| Compound | Case | Theory | Remark | Al-Cl bond length in the transition state (breaking bond) [Å] | Modulus of the imaginary harmonic frequency of the transition structure on a rigid slab [cm-1] | q<sub>ads</sub>(TS), net Bader charge [e] | ΔE<sub>ZPE</sub>‡ for the forward reaction [eV] |
|---|---|---|---|---|---|---|---|
| reaction Al(CH3)2Cl* → Al(CH3)2* + Cl* on Al-terminated RuAl(100) precovered with 1.9 tmm per nm² | 1.07 nm² cell, tmm: trimethylenemethane | rev-vdW-DF2 | the barrier may be too high, as the path starts above the reactants' lowest state; the program warned about an electronic state | 3.02 | 58 | -0.37 | 0.02 |